When Sn2MgO3 in Cmc21 is calculated with PBE+D3(BJ), the ΔHf is -1.67 eV/atom.

When GeCo in Pm-3m is calculated with PET-OMat-S (machine-learned potential), the ΔHf is -0.03 eV/atom.

We ran revPBE+D3(BJ) on GaNaGe2O6 clinopyroxene (remark: doubtful: it includes the strain energy of another functional's geometry) and found that its ΔHf is -1.72 eV/atom.

When Sn6V5NbY in Cmm2 is calculated with PET-OMAD-S (machine-learned potential), the ΔHf is -0.30 eV/atom.

We ran PET-OMat-S (machine-learned potential) on ZnIr2B2 in I4/mmm and found that its ΔHf is -0.28 eV/atom.

We ran SevenNet-0 (machine-learned potential) on NiMoWTi in F-43m and found that its ΔHf is -0.22 eV/atom.

We ran GGA-PBE on Rb2SnBrCl5 in I4mm and found that its ΔHf is -1.49 eV/atom.

When BiSbSTe2 in C2/m is calculated with LDA (remark: doubtful: it includes the strain energy of another functional's geometry), the ΔHf is -0.14 eV/atom.